Simulation summary

* ordered AlP<sub>0.5</sub>As<sub>0.5</sub> (R3m, No. 160), +2.4% shear strain between [0001] and [1-100]: BLYP strain energy E<sub>s</sub> 1.636 meV per atom, shear stress 0.946 GPa
* CdHgSe2 (R3m), -3% biaxial strain in the (0001) plane, other dimensions held: r2SCAN strain energy E<sub>s</sub> 21.26 meV per atom, mean in-plane stress σ<sub>∥</sub> (positive = tensile) -3.969 GPa
* cubic CsSnBr<sub>3</sub>, +2% uniaxial strain along [110], other dimensions held: PET-OMat-S (machine-learned potential) strain energy E<sub>s</sub> 1.478 meV per atom, uniaxial stress (+ tensile, − compressive) 0.567 GPa
* Ca<sub>2</sub>AuAs (Fm-3m, No. 225), -1.5% biaxial strain in the (110) plane: PBE strain energy E<sub>s</sub> 3.619 meV per atom, mean in-plane stress σ<sub>∥</sub> (positive = tensile) -1.646 GPa
* Li<sub>2</sub>SnN<sub>2</sub> (P-3m1, No. 164), +2.25% shear strain between [0001] and [1-100]: MACE-MPA-0 (machine-learned potential) strain energy E<sub>s</sub> 1.192 meV per atom, shear stress 1.638 GPa
* MgCd2Zn3Se6 (P31m), +1.2% uniaxial strain along [1-100]: PBEsol (remark: doubtful: it includes the strain energy of another functional's geometry) strain energy E<sub>s</sub> -0.618 meV per atom
* TaNb<sub>2</sub>P<sub>3</sub> (Fdd2, No. 43), +4.5% shear strain between [010] and [001]: PBE strain energy E<sub>s</sub> 11.00 meV per atom, shear stress 5.001 GPa
* MoSe<sub>2</sub>, two-dimensional (2D) nanosheet, +2.4% uniaxial strain in its plane, at right angles to a shortest lattice vector: TPSS strain energy E<sub>s</sub> 5.802 meV per atom, uniaxial membrane stress (negative in compression) 2.452 N/m
* ordered CdS<sub>0.5</sub>Te<sub>0.5</sub> (Cm, No. 8), +2% biaxial strain in the (010) plane: PBEsol strain energy E<sub>s</sub> 4.990 meV per atom, mean in-plane stress σ<sub>∥</sub> (positive = tensile) 1.496 GPa
* InGaO<sub>3</sub> (R-3, No. 148), +1% biaxial strain in the (0001) plane: SevenNet-l3i5+D3(BJ) (machine-learned potential) strain energy E<sub>s</sub> 2.488 meV per atom, mean in-plane stress σ<sub>∥</sub> (positive = tensile) 3.462 GPa
* In<sub>4</sub>NPAs<sub>2</sub> (Cm, No. 8), +1.6% biaxial strain in the (001) plane: LDA strain energy E<sub>s</sub> 3.627 meV per atom, mean in-plane stress σ<sub>∥</sub> (positive = tensile) 1.519 GPa
* ordered W<sub>0.25</sub>Mo<sub>0.75</sub>Se<sub>2</sub> (P-6m2, No. 187), +1% uniaxial strain along [1-100]: GFN1-xTB (tight binding) strain energy E<sub>s</sub> 0.793 meV per atom, uniaxial stress (+ tensile, − compressive) 1.281 GPa
* tetragonal rutile SnO<sub>2</sub>, +3% biaxial strain in the (001) plane: PET-MAD-S 1.6 (machine-learned potential) strain energy E<sub>s</sub> 19.83 meV per atom, mean in-plane stress σ<sub>∥</sub> (positive = tensile) 8.284 GPa
* GaAl3O6 (Pm), +1.6% biaxial strain in the (001) plane: PBEsol strain energy E<sub>s</sub> 7.328 meV per atom, mean in-plane stress σ<sub>∥</sub> (positive = tensile) 7.845 GPa
* ordered Hf<sub>0.5</sub>Zr<sub>0.5</sub>O<sub>2</sub> (Pmmn, No. 59), +0.75% biaxial strain in the (001) plane: PBEsol strain energy E<sub>s</sub> 2.038 meV per atom, mean in-plane stress σ<sub>∥</sub> (positive = tensile) 4.338 GPa
* Li<sub>5</sub>VP<sub>2</sub>O<sub>9</sub> (I4/mcm, No. 140), -0.5% biaxial strain in the (100) plane: MACE-MPA-0 (machine-learned potential) strain energy E<sub>s</sub> 0.261 meV per atom, mean in-plane stress σ<sub>∥</sub> (positive = tensile) -0.806 GPa
* Mg<sub>2</sub>Cu (P6<sub>2</sub>22, No. 180), +1% uniaxial strain along [1-100]: PET-MAD-S 1.6 (machine-learned potential) strain energy E<sub>s</sub> -0.859 meV per atom, uniaxial stress (+ tensile, − compressive) 0.781 GPa
* Al<sub>3</sub>As<sub>2</sub>Sb (I-4m2, No. 119), -1.5% uniaxial strain along [001]: MACE-MPA-0 (machine-learned potential) strain energy E<sub>s</sub> 0.908 meV per atom, uniaxial stress (+ tensile, − compressive) -0.757 GPa
* BiAsSb6Se12 (Pm), +1% biaxial strain in the (001) plane: PBE+D3(BJ) strain energy E<sub>s</sub> 1.420 meV per atom, mean in-plane stress σ<sub>∥</sub> (positive = tensile) 0.876 GPa
* sillimanite (Al2SiO5) (Pnma), +0.8% biaxial strain in the (100) plane: rigid-ion Morse (force field) strain energy E<sub>s</sub> 1.273 meV per atom, mean in-plane stress σ<sub>∥</sub> (positive = tensile) 2.524 GPa
* Ti3Al5 (Pmmm), +1% uniaxial strain along [100]: SevenNet-l3i5 (machine-learned potential) strain energy E<sub>s</sub> 0.377 meV per atom, uniaxial stress (+ tensile, − compressive) 0.773 GPa
* Y<sub>2</sub>FeCo<sub>3</sub>B<sub>4</sub> (C222, No. 21), +3.6% uniaxial strain along [001], other dimensions held: PET-OMAD-S (machine-learned potential) strain energy E<sub>s</sub> 14.67 meV per atom, uniaxial stress (+ tensile, − compressive) 11.00 GPa
* δ-MoN (P6<sub>3</sub>mc, No. 186), +2% biaxial strain in the (0001) plane: PET-OMat-S (machine-learned potential) strain energy E<sub>s</sub> 12.71 meV per atom, mean in-plane stress σ<sub>∥</sub> (positive = tensile) 9.685 GPa
* ordered In<sub>0.5</sub>Ga<sub>0.5</sub>N (Cm, No. 8), -4.5% uniaxial strain along [001], other dimensions held: PET-MAD-S 1.6 (machine-learned potential) strain energy E<sub>s</sub> 23.54 meV per atom, uniaxial stress (+ tensile, − compressive) -12.84 GPa
* YScFe<sub>4</sub> (F-43m, No. 216), -1.5% biaxial strain in the (001) plane, other dimensions held: SevenNet-l3i5 (machine-learned potential) strain energy E<sub>s</sub> 5.049 meV per atom, mean in-plane stress σ<sub>∥</sub> (positive = tensile) -3.670 GPa
* cubic SrTiO<sub>3</sub> (Pm-3m, No. 221), +1.5% uniaxial strain along [111], other dimensions held: PBE (remark: doubtful: it includes the strain energy of another functional's geometry) strain energy E<sub>s</sub> -10.19 meV per atom
* ordered Mg<sub>0.75</sub>Zn<sub>0.25</sub>O (R-3m, No. 166), +1% uniaxial strain along [11-20], other dimensions held: PBE+D3(BJ) strain energy E<sub>s</sub> 0.815 meV per atom, uniaxial stress (+ tensile, − compressive) 3.147 GPa
* HfTiNb<sub>2</sub>C<sub>2</sub>N<sub>2</sub> (P3m1, No. 156), +1% uniaxial strain along [11-20]: CHGNet 0.3.0 (machine-learned potential) strain energy E<sub>s</sub> 0.675 meV per atom, uniaxial stress (+ tensile, − compressive) 1.927 GPa
* MgZn<sub>2</sub>O<sub>3</sub> (Cm, No. 8), -1% biaxial strain in the (001) plane: rigid-ion Morse (force field) strain energy E<sub>s</sub> 1.275 meV per atom, mean in-plane stress σ<sub>∥</sub> (positive = tensile) -1.776 GPa
* Al4SbAs3 (P-43m), +0.75% biaxial strain in the (001) plane: r2SCAN strain energy E<sub>s</sub> 0.930 meV per atom, mean in-plane stress σ<sub>∥</sub> (positive = tensile) 0.806 GPa
* Au<sub>2</sub>Ag<sub>7</sub>Sn<sub>3</sub> (Amm2, No. 38), +3.6% shear strain between [010] and [100]: PET-OMAD-S (machine-learned potential) strain energy E<sub>s</sub> 0.989 meV per atom, shear stress 0.539 GPa
* AgAlSeTe (Cc), -3.6% biaxial strain in the (001) plane, other dimensions held: PET-OMAD-S (machine-learned potential) strain energy E<sub>s</sub> 26.01 meV per atom, mean in-plane stress σ<sub>∥</sub> (positive = tensile) -4.336 GPa